At the DD-PBE0 level, Mg4SSe3 (#221) (at 9 GPa) shows a theoretical smallest direct gap of 3.100 eV. According to SevenNet-l3i5 (machine-learned potential), PtRhTi2Si2 (#187) (remark: doubtful: it relaxed to a cell whose proportions differ from the given one's by over 8%; without LO-TO splitting) has a top optical phonon of 365 cm⁻¹.